First-principles data

formula & symmetry & theory & remark & magnetic moment [μB/atom] \\
\hline
triclinic N$_2$O$_3$Zr$_3$ & P$\bar{1}$ & r2SCAN meta-GGA & - & 0.00 \\
monoclinic LaMoO$_6$Sb & P2$_1$/c & r2SCAN meta-GGA & - & 0.00 \\
cubic GdO$_4$V & Ia$\bar{3}$d & r2SCAN meta-GGA & the magnetic order is undecided & 0.00 \\
tetragonal Ga$_9$Li$_2$NaTi$_8$ & P4/nmm & r2SCAN+rVV10 & - & 0.00 \\
Ac3MgIr & R3m & r2SCAN+rVV10 & - & 0.00 \\
orthorhombic KNb$_2$O$_5$ & Cmmm & r2SCAN meta-GGA & - & 0.00 \\
cubic CuInSc$_2$ & Fm$\bar{3}$m & r2SCAN meta-GGA & - & 0.00 \\
trigonal GaMg$_7$N$_{16}$NaZn$_{15}$ & P3m1 & r2SCANh & - & 0.00 \\